Calculated properties

Nb9TaZr in Cm was studied in r2SCAN-L (remark: doubtful: it includes the strain energy of another functional's geometry), where its E_mix (ref. Ta2Nb9 and Zr2Nb9, both C2/m) equals 7.467 meV per atom.